1. BaCaO6Se2 [R-3, No. 148]: hybrid DFT (HSE06) computed smallest direct gap 5.977 eV